- BaPt4As6 in C2/c: r2SCAN+SOC (remark: The undoped crystal's own electrons and holes change the coefficient by 10 μV/K or more up to 10¹⁸ per cm³ at 600 K and up to 10¹⁹ at 900 K, and the second set's often at heavier doping and lower temperature too. Those values, of which some even have their sign reversed, hang on the gap, and on giving electrons and holes the same relaxation time. r2SCAN usually makes a gap too narrow. HSE06 gives these bands a gap of 0.64 eV) electrical conductivity divided by relaxation time (undoped, third-best conducting axis, 300 K) 0.00028 ×10¹⁸ per Ω m s, electrical conductivity divided by relaxation time (undoped, third-best conducting axis, 600 K) 0.064 ×10¹⁸ per Ω m s, electrical conductivity divided by relaxation time (undoped, third-best conducting axis, 900 K) 0.49 ×10¹⁸ per Ω m s
- Ag2GeTe3 in Cmc21: HSE06+SOC intrinsic c-axis conductivity normalised by the relaxation time τ at 300 K 0.00024 ×10¹⁸ per Ω m s, intrinsic c-axis conductivity normalised by the relaxation time τ at 600 K 0.044 ×10¹⁸ per Ω m s, intrinsic c-axis conductivity normalised by the relaxation time τ at 900 K 0.35 ×10¹⁸ per Ω m s
- Pb6S5 (lead sulfide) in C2/m, No. 12: HSE06+SOC 300 K conductivity-to-relaxation-time ratio (undoped) 30 ×10¹⁸ per Ω m s, 600 K conductivity-to-relaxation-time ratio (undoped) 38 ×10¹⁸ per Ω m s, 900 K conductivity-to-relaxation-time ratio (undoped) 48 ×10¹⁸ per Ω m s
- CdSbS2Br in C2/m, No. 12: r2SCAN+SOC intrinsic σ/τ along the most conductive axis at 900 K 0.00048 ×10¹⁸ per Ω m s, σ/τ (no doping, second principal direction, T = 900 K) 5.4e-05 ×10¹⁸ per Ω m s, electrical conductivity divided by relaxation time (undoped, third-best conducting axis, 900 K) 3.8e-05 ×10¹⁸ per Ω m s
- vanadium diarsenide (VAs2) in C2/m, No. 12: r2SCAN+SOC (remark: The undoped crystal's own electrons and holes change the coefficient by 10 μV/K or more up to 10²¹ per cm³ at 300 K, up to 10²¹ at 600 K and up to 10²¹ at 900 K, and the second set's often at heavier doping and lower temperature too. Those values, of which some even have their sign reversed, hang on the overlap, and on giving electrons and holes the same relaxation time. r2SCAN can close a real gap. HSE06 gives these bands no gap) electrical conductivity divided by relaxation time (undoped, third-best conducting axis, 300 K) 17 ×10¹⁸ per Ω m s, electrical conductivity divided by relaxation time (undoped, third-best conducting axis, 600 K) 23 ×10¹⁸ per Ω m s, electrical conductivity divided by relaxation time (undoped, third-best conducting axis, 900 K) 30 ×10¹⁸ per Ω m s
- Ba3Ag2Te4 in C2/m: HSE06+SOC intrinsic σ/τ along the most conductive axis at 900 K 0.00013 ×10¹⁸ per Ω m s, σ/τ (no doping, second principal direction, T = 900 K) 7.1e-05 ×10¹⁸ per Ω m s, electrical conductivity divided by relaxation time (undoped, third-best conducting axis, 900 K) 3.4e-05 ×10¹⁸ per Ω m s
- thorium diselenide (ThSe2) in Pnma, No. 62: HSE06+SOC 600 K conductivity-to-relaxation-time ratio (undoped) 0.00015 ×10¹⁸ per Ω m s, 900 K conductivity-to-relaxation-time ratio (undoped) 0.0086 ×10¹⁸ per Ω m s
- Sr5P4 (strontium phosphide) in Cmce, No. 64: r2SCAN+SOC (remark: The undoped crystal's own electrons and holes change the coefficient by 10 μV/K or more up to 10¹⁸ per cm³ at 900 K, and the second set's often at heavier doping and lower temperature too. Those values hang on the gap, and on giving electrons and holes the same relaxation time. r2SCAN usually makes a gap too narrow. HSE06 gives these bands a gap of 1.49 eV) 600 K conductivity-to-relaxation-time ratio (undoped) 0.00057 ×10¹⁸ per Ω m s, 900 K conductivity-to-relaxation-time ratio (undoped) 0.027 ×10¹⁸ per Ω m s
- BiPd2O4 (bismuth palladium oxide) in P-1, No. 2: HSE06+SOC intrinsic σ/τ along the most conductive axis at 300 K 0.00079 ×10¹⁸ per Ω m s, intrinsic σ/τ along the most conductive axis at 600 K 0.30 ×10¹⁸ per Ω m s, intrinsic σ/τ along the most conductive axis at 900 K 2.6 ×10¹⁸ per Ω m s, σ/τ (no doping, second principal direction, T = 300 K) 0.00038 ×10¹⁸ per Ω m s, σ/τ (no doping, second principal direction, T = 600 K) 0.13 ×10¹⁸ per Ω m s, σ/τ (no doping, second principal direction, T = 900 K) 0.96 ×10¹⁸ per Ω m s
- Sr5Bi3F (strontium bismuth fluoride) in I4/mcm, No. 140: r2SCAN+SOC (remark: The undoped crystal's own electrons and holes change the coefficient by 10 μV/K or more up to 10¹⁸ per cm³ at 300 K, up to 10¹⁹ at 600 K and up to 10¹⁹ at 900 K, and the second set's often at heavier doping and lower temperature too. Those values hang on the gap, and on giving electrons and holes the same relaxation time. r2SCAN usually makes a gap too narrow. HSE06 gives these bands a gap of 0.01 eV) intrinsic electrical conductivity in the a direction divided by the relaxation time at 300 K 0.14 ×10¹⁸ per Ω m s, intrinsic electrical conductivity in the a direction divided by the relaxation time at 600 K 0.70 ×10¹⁸ per Ω m s, intrinsic electrical conductivity in the a direction divided by the relaxation time at 900 K 1.9 ×10¹⁸ per Ω m s, intrinsic c-axis conductivity normalised by the relaxation time τ at 300 K 0.062 ×10¹⁸ per Ω m s, intrinsic c-axis conductivity normalised by the relaxation time τ at 600 K 0.38 ×10¹⁸ per Ω m s, intrinsic c-axis conductivity normalised by the relaxation time τ at 900 K 0.90 ×10¹⁸ per Ω m s
- intermetallic ScNbNi2Sn2 in R3m, No. 160: HSE06+SOC 300 K conductivity-to-relaxation-time ratio (undoped) 5.2e-05 ×10¹⁸ per Ω m s, 600 K conductivity-to-relaxation-time ratio (undoped) 0.047 ×10¹⁸ per Ω m s, 900 K conductivity-to-relaxation-time ratio (undoped) 0.57 ×10¹⁸ per Ω m s
- YMoB4 in Pbam: r2SCAN+SOC (remark: The undoped crystal's own electrons and holes change the coefficient by 10 μV/K or more up to 10¹⁸ per cm³ at 300 K, up to 10¹⁹ at 600 K and up to 10²⁰ at 900 K, and the second set's often at heavier doping and lower temperature too. Those values, of which some even have their sign reversed, hang on the gap, and on giving electrons and holes the same relaxation time. r2SCAN usually makes a gap too narrow. HSE06 gives these bands a gap of 0.54 eV) intrinsic electrical conductivity in the a direction divided by the relaxation time at 300 K 0.011 ×10¹⁸ per Ω m s, intrinsic electrical conductivity in the a direction divided by the relaxation time at 600 K 0.63 ×10¹⁸ per Ω m s, intrinsic electrical conductivity in the a direction divided by the relaxation time at 900 K 2.9 ×10¹⁸ per Ω m s, conductivity-to-relaxation-time ratio (undoped, b direction, 300 K) 0.0047 ×10¹⁸ per Ω m s, conductivity-to-relaxation-time ratio (undoped, b direction, 600 K) 0.33 ×10¹⁸ per Ω m s, conductivity-to-relaxation-time ratio (undoped, b direction, 900 K) 1.8 ×10¹⁸ per Ω m s
- tantalum trisulfide (TaS3) in P21/m, No. 11: r2SCAN+SOC (remark: The undoped crystal's own electrons and holes change the coefficient by 10 μV/K or more up to 10¹⁹ per cm³ at 300 K, up to 10²⁰ at 600 K and up to 10²⁰ at 900 K, and the second set's often at heavier doping and lower temperature too. Those values, of which some even have their sign reversed, hang on the gap, and on giving electrons and holes the same relaxation time. r2SCAN usually makes a gap too narrow. HSE06 gives these bands a gap of 0.49 eV) electrical conductivity divided by relaxation time (undoped, third-best conducting axis, 300 K) 0.10 ×10¹⁸ per Ω m s, electrical conductivity divided by relaxation time (undoped, third-best conducting axis, 600 K) 1.1 ×10¹⁸ per Ω m s, electrical conductivity divided by relaxation time (undoped, third-best conducting axis, 900 K) 2.6 ×10¹⁸ per Ω m s
- NaCdAs in Pnma: HSE06+SOC intrinsic c-axis conductivity normalised by the relaxation time τ at 300 K 0.048 ×10¹⁸ per Ω m s, intrinsic c-axis conductivity normalised by the relaxation time τ at 600 K 0.48 ×10¹⁸ per Ω m s, intrinsic c-axis conductivity normalised by the relaxation time τ at 900 K 1.3 ×10¹⁸ per Ω m s
- Bi6GeSe10 in R-3m, No. 166: r2SCAN+SOC (remark: The undoped crystal's own electrons and holes change the coefficient by 10 μV/K or more up to 10¹⁸ per cm³ at 300 K, up to 10¹⁹ at 600 K and up to 10²⁰ at 900 K, and the second set's often at heavier doping and lower temperature too. Those values, of which some even have their sign reversed, hang on the gap, and on giving electrons and holes the same relaxation time. r2SCAN usually makes a gap too narrow. HSE06 gives these bands a gap of 0.18 eV) 300 K conductivity-to-relaxation-time ratio (undoped) 0.099 ×10¹⁸ per Ω m s, 600 K conductivity-to-relaxation-time ratio (undoped) 0.69 ×10¹⁸ per Ω m s, 900 K conductivity-to-relaxation-time ratio (undoped) 1.9 ×10¹⁸ per Ω m s
- intermetallic BaIrIn4 in Pmma, No. 51: r2SCAN+SOC (remark: The undoped crystal's own electrons and holes change the coefficient by 10 μV/K or more up to 10²⁰ per cm³ at 300 K, up to 10²¹ at 600 K and up to 10²¹ at 900 K, and the second set's often at heavier doping and lower temperature too. Those values hang on the overlap, and on giving electrons and holes the same relaxation time. HSE06 gives these bands no gap) intrinsic c-axis conductivity normalised by the relaxation time τ at 300 K 150 ×10¹⁸ per Ω m s, intrinsic c-axis conductivity normalised by the relaxation time τ at 600 K 140 ×10¹⁸ per Ω m s, intrinsic c-axis conductivity normalised by the relaxation time τ at 900 K 140 ×10¹⁸ per Ω m s
- Cd4ZnO5 in R3m: r2SCAN+SOC (remark: The undoped crystal's own electrons and holes change the coefficient by 10 μV/K or more up to 10¹⁹ per cm³ at 300 K, up to 10²⁰ at 600 K and up to 10²⁰ at 900 K, and the second set's often at heavier doping and lower temperature too. Those values, of which some even have their sign reversed, hang on the gap, and on giving electrons and holes the same relaxation time. r2SCAN usually makes a gap too narrow. HSE06 gives these bands a gap of 1.08 eV) intrinsic electrical conductivity in the a direction divided by the relaxation time at 300 K 0.20 ×10¹⁸ per Ω m s, intrinsic electrical conductivity in the a direction divided by the relaxation time at 600 K 1.2 ×10¹⁸ per Ω m s, intrinsic electrical conductivity in the a direction divided by the relaxation time at 900 K 2.7 ×10¹⁸ per Ω m s, intrinsic c-axis conductivity normalised by the relaxation time τ at 300 K 0.18 ×10¹⁸ per Ω m s, intrinsic c-axis conductivity normalised by the relaxation time τ at 600 K 1.1 ×10¹⁸ per Ω m s, intrinsic c-axis conductivity normalised by the relaxation time τ at 900 K 2.7 ×10¹⁸ per Ω m s
- CaZn2P2 (calcium zinc phosphide) in P-3m1, No. 164: HSE06+SOC intrinsic electrical conductivity in the a direction divided by the relaxation time at 900 K 0.0013 ×10¹⁸ per Ω m s, intrinsic c-axis conductivity normalised by the relaxation time τ at 900 K 0.00048 ×10¹⁸ per Ω m s
- rhombohedral molybdenum disulfide: HSE06+SOC 900 K conductivity-to-relaxation-time ratio (undoped) 0.0019 ×10¹⁸ per Ω m s
- Sr3CrN3 in P63/m: r2SCAN+SOC (remark: The undoped crystal's own electrons and holes change the coefficient by 10 μV/K or more up to 10²⁰ per cm³ at 300 K, up to 10²¹ at 600 K and up to 10²¹ at 900 K, and the second set's often at heavier doping and lower temperature too. Those values, of which some even have their sign reversed, hang on the overlap, and on giving electrons and holes the same relaxation time. r2SCAN can close a real gap. HSE06 gives these bands no gap) 300 K conductivity-to-relaxation-time ratio (undoped) 34 ×10¹⁸ per Ω m s, 600 K conductivity-to-relaxation-time ratio (undoped) 34 ×10¹⁸ per Ω m s, 900 K conductivity-to-relaxation-time ratio (undoped) 33 ×10¹⁸ per Ω m s
- Li4SrN2 (lithium strontium nitride) in I41/amd, No. 141: r2SCAN+SOC (remark: The undoped crystal's own electrons and holes change the coefficient by 10 μV/K or more up to 10¹⁸ per cm³ at 900 K, and the second set's often at heavier doping and lower temperature too. Those values hang on the gap, and on giving electrons and holes the same relaxation time. r2SCAN usually makes a gap too narrow. HSE06 gives these bands a gap of 1.83 eV) intrinsic electrical conductivity in the a direction divided by the relaxation time at 900 K 0.0036 ×10¹⁸ per Ω m s, intrinsic c-axis conductivity normalised by the relaxation time τ at 900 K 0.0045 ×10¹⁸ per Ω m s
- barium triselenide (BaSe3) in P-421m, No. 113: r2SCAN+SOC (remark: The undoped crystal's own electrons and holes change the coefficient by 10 μV/K or more up to 10¹⁸ per cm³ at 900 K, and the second set's often at heavier doping and lower temperature too. Those values hang on the gap, and on giving electrons and holes the same relaxation time. r2SCAN usually makes a gap too narrow. HSE06 gives these bands a gap of 1.85 eV) 900 K conductivity-to-relaxation-time ratio (undoped) 0.0038 ×10¹⁸ per Ω m s
- HfSiSe in P4/nmm: HSE06+SOC 300 K conductivity-to-relaxation-time ratio (undoped) 270 ×10¹⁸ per Ω m s, 600 K conductivity-to-relaxation-time ratio (undoped) 260 ×10¹⁸ per Ω m s, 900 K conductivity-to-relaxation-time ratio (undoped) 260 ×10¹⁸ per Ω m s
- AuAlTe (gold aluminum telluride) in C2/m, No. 12: r2SCAN+SOC (remark: The undoped crystal's own electrons and holes change the coefficient by 10 μV/K or more up to 10²⁰ per cm³ at 300 K, up to 10²⁰ at 600 K and up to 10²⁰ at 900 K, and the second set's often at heavier doping and lower temperature too. Those values, of which some even have their sign reversed, hang on the overlap, and on giving electrons and holes the same relaxation time. r2SCAN can close a real gap. HSE06 gives these bands no gap) electrical conductivity divided by relaxation time (undoped, third-best conducting axis, 300 K) 34 ×10¹⁸ per Ω m s, electrical conductivity divided by relaxation time (undoped, third-best conducting axis, 600 K) 36 ×10¹⁸ per Ω m s, electrical conductivity divided by relaxation time (undoped, third-best conducting axis, 900 K) 39 ×10¹⁸ per Ω m s
- InSiTe in R-3m, No. 166: r2SCAN+SOC (remark: The undoped crystal's own electrons and holes change the coefficient by 10 μV/K or more up to 10¹⁸ per cm³ at 600 K and up to 10¹⁹ at 900 K, and the second set's often at heavier doping and lower temperature too. Those values, of which some even have their sign reversed, hang on the gap, and on giving electrons and holes the same relaxation time. r2SCAN usually makes a gap too narrow. HSE06 gives these bands a gap of 0.78 eV) intrinsic electrical conductivity in the a direction divided by the relaxation time at 300 K 9.4e-05 ×10¹⁸ per Ω m s, intrinsic electrical conductivity in the a direction divided by the relaxation time at 600 K 0.036 ×10¹⁸ per Ω m s, intrinsic electrical conductivity in the a direction divided by the relaxation time at 900 K 0.36 ×10¹⁸ per Ω m s, intrinsic c-axis conductivity normalised by the relaxation time τ at 300 K 8.4e-05 ×10¹⁸ per Ω m s, intrinsic c-axis conductivity normalised by the relaxation time τ at 600 K 0.034 ×10¹⁸ per Ω m s, intrinsic c-axis conductivity normalised by the relaxation time τ at 900 K 0.35 ×10¹⁸ per Ω m s
- HgCd2Te3 in Cc: r2SCAN+SOC (remark: The undoped crystal's own electrons and holes change the coefficient by 10 μV/K or more up to 10¹⁸ per cm³ at 600 K and up to 10¹⁹ at 900 K, and the second set's often at heavier doping and lower temperature too. Those values, of which some even have their sign reversed, hang on the gap, and on giving electrons and holes the same relaxation time. r2SCAN usually makes a gap too narrow. HSE06 gives these bands a gap of 0.72 eV) electrical conductivity divided by relaxation time (undoped, third-best conducting axis, 300 K) 0.00068 ×10¹⁸ per Ω m s, electrical conductivity divided by relaxation time (undoped, third-best conducting axis, 600 K) 0.071 ×10¹⁸ per Ω m s, electrical conductivity divided by relaxation time (undoped, third-best conducting axis, 900 K) 0.40 ×10¹⁸ per Ω m s
- ordered CdSe0.5S0.5 in P-4m2, No. 115: r2SCAN+SOC intrinsic electrical conductivity in the a direction divided by the relaxation time at 900 K 0.0036 ×10¹⁸ per Ω m s, intrinsic c-axis conductivity normalised by the relaxation time τ at 900 K 0.0036 ×10¹⁸ per Ω m s
- CdAlAsSe in R3m, No. 160: r2SCAN+SOC 900 K conductivity-to-relaxation-time ratio (undoped) 0.00025 ×10¹⁸ per Ω m s
- SrRh2(SeO3)4 in P2/m, No. 10: r2SCAN+SOC 900 K conductivity-to-relaxation-time ratio (undoped) 0.00031 ×10¹⁸ per Ω m s
- palladium dioxide (PdO2) in Pnnm, No. 58: r2SCAN+SOC (remark: The undoped crystal's own electrons and holes change the coefficient by 10 μV/K or more up to 10²⁰ per cm³ at 600 K and up to 10²¹ at 900 K, and the second set's often at heavier doping and lower temperature too. Those values, of which some even have their sign reversed, hang on the gap, and on giving electrons and holes the same relaxation time. r2SCAN usually makes a gap too narrow. HSE06 gives these bands a gap of 1.41 eV) intrinsic electrical conductivity in the a direction divided by the relaxation time at 300 K 0.00081 ×10¹⁸ per Ω m s, intrinsic electrical conductivity in the a direction divided by the relaxation time at 600 K 0.20 ×10¹⁸ per Ω m s, intrinsic electrical conductivity in the a direction divided by the relaxation time at 900 K 1.9 ×10¹⁸ per Ω m s, conductivity-to-relaxation-time ratio (undoped, b direction, 300 K) 0.0020 ×10¹⁸ per Ω m s, conductivity-to-relaxation-time ratio (undoped, b direction, 600 K) 0.42 ×10¹⁸ per Ω m s, conductivity-to-relaxation-time ratio (undoped, b direction, 900 K) 3.4 ×10¹⁸ per Ω m s
- ThCu2Si2 (thorium copper silicide) in I4/mmm, No. 139: r2SCAN+SOC (remark: The undoped crystal's own electrons and holes change the coefficient by 10 μV/K or more up to 10²¹ per cm³ at 300 K, up to 10²¹ at 600 K and up to 10²¹ at 900 K, and the second set's often at heavier doping and lower temperature too. Those values, of which some even have their sign reversed, hang on the overlap, and on giving electrons and holes the same relaxation time. r2SCAN can close a real gap) 300 K conductivity-to-relaxation-time ratio (undoped) 260 ×10¹⁸ per Ω m s, 600 K conductivity-to-relaxation-time ratio (undoped) 270 ×10¹⁸ per Ω m s, 900 K conductivity-to-relaxation-time ratio (undoped) 270 ×10¹⁸ per Ω m s
- Ba5P2O2 in Ima2, No. 46: r2SCAN+SOC 900 K conductivity-to-relaxation-time ratio (undoped) 0.00085 ×10¹⁸ per Ω m s